Computed values

* MoS$_3$ (space group P6$_3$, No. 173): mTASK directionally averaged hole effective mass (harmonic mean) 3.250 m0
* V$_3$Mo$_3$Si$_2$ (space group R32, No. 155), +5.4% shear strain between [1-100] and [0001]: HSE average DOS within approximately ±0.2 eV of the Fermi level 0.280 states/eV per atom, energy relative to the unstrained structure 18.52 meV/atom, stress in shear 8.138 GPa